DFT results

TaPd (space group P4/nmm, tetragonal), tantalum-site gallium, 1 in 16; GGA-PBEsol; average DOS within approximately ±0.4 eV of the Fermi level 0.508 states/eV per atom
Ba2IrGaN (space group P4/mmm, tetragonal), barium-site cesium, 1 in 12; GGA-PBEsol; average DOS within approximately ±0.4 eV of the Fermi level 0.576 states/eV per atom
YPd6Ga4 (space group P-6m2, hexagonal), gallium-site mercury (9-fold site), 1 in 12; vdW-DF3-opt1; average DOS within approximately ±0.4 eV of the Fermi level 0.408 states/eV per atom
CaTl3 (space group Pm-3m, cubic), neutral boron interstitial, 32-atom cell; DFT-LDA; average DOS within approximately ±0.4 eV of the Fermi level 0.550 states/eV per atom
Fe13Co2Ir (space group P4/mmm, tetragonal); GGA-PBEsol; average DOS within approximately ±0.4 eV of the Fermi level 0.817 states/eV per atom; spin polarisation of the electronic states near the Fermi level 10.56 %; shear modulus (VRH average) 103.6 GPa; Hill-averaged Young's modulus 267.3 GPa; elastic modulus C11 302.2 GPa; elastic modulus C12 165.0 GPa
AlNbCN (space group P3m1, trigonal), neutral aluminum antisite on the carbon site, 36-atom cell; GGA-PBEsol; average DOS within approximately ±0.4 eV of the Fermi level 0.411 states/eV per atom
Cs2NbCl4I2 (space group I4/mmm), neutral I vacancy, 36-atom cell; r²SCAN; average DOS within approximately ±0.4 eV of the Fermi level 0.816 states/eV per atom
TaW2S4Te2 (space group Cm, monoclinic); rev-vdW-DF2; average DOS within approximately ±0.4 eV of the Fermi level 0.390 states/eV per atom
Y3NiIn3Si2 (space group P31m, trigonal); OFR2; average DOS within approximately ±0.4 eV of the Fermi level 0.482 states/eV per atom
HfTi3C2As2 (space group P3m1), Sc substituting for Ti (site 1 of 3), 1 in 12; GGA-PBEsol; average DOS within approximately ±0.4 eV of the Fermi level 0.534 states/eV per atom
CaCo6As4 (space group P-6m2, hexagonal); HSE12s; average DOS within approximately ±0.4 eV of the Fermi level 0.281 states/eV per atom
WNb6 (space group C2/m); r²SCAN; average DOS within approximately ±0.4 eV of the Fermi level 1.200 states/eV per atom